DFT results

the BaSrGa3(170) surface (Cmcm) (Ga termination above Ga and BaGa) was studied in r²SCAN, where its specific surface energy equals 0.68 J/m2.
the HoCuIn(10-10) surface (P-62m) (a half layer of HoCuIn termination above In) was studied in r²SCAN, where its specific surface energy equals 1.44 J/m2.
the BaSc2Si3O10(001) surface (P21/m) (2 O (out of BaO2) termination above Ba (out of BaO2) and Si2O2) was studied in r²SCAN, where its specific surface energy equals 1.00 J/m2.
the Sr3In(BO3)3(31-42) surface (R-3) (SrO (out of Sr3B3O5) termination above O, O, Sr2B3O4 (out of Sr3B3O5) and 2 O) was studied in r²SCAN, where its specific surface energy equals 1.17 J/m2.
Within r²SCAN, the Ca2MgPt2(101) surface (Immm) (a half layer of Mg termination above Ca) is found to have a specific surface energy of 1.04 J/m2.
Within r²SCAN, the (2-1-11) surface of Ti6O (P-31m) (ending in 3 Ti over O) is found to have a specific surface energy of 2.04 J/m2.
The (110) surface of ZnWO4 (P2/c) (ending in O over O) was studied in r²SCAN, where its specific surface energy equals 0.80 J/m2.
Within r²SCAN, the (100) surface of Ba3TiO5 (I4/mcm) (ending in Ba over 2 O) is found to have a specific surface energy of 0.66 J/m2.
The (102) surface of TeF4 (P212121) (ending in F over 2 F, F and Te2F3) was studied in r2SCAN+rVV10, where its specific surface energy equals 0.29 J/m2.
the Ti6Al2N(0001) surface (P-3m1) (Ti3Al termination above N) was studied in r²SCAN, where its specific surface energy equals 2.04 J/m2.
Within r²SCAN, the ordered Mg0.5Hg0.5S(001) surface (P-4m2) (a half layer of Hg termination above S) is found to have a specific surface energy of 0.26 J/m2.
the ordered Sr0.5Ca0.5SnO3(110) surface (Pmn21) (Sr (out of SrO) termination above O, O (out of SrO) and O) was studied in r²SCAN, where its specific surface energy equals 1.60 J/m2.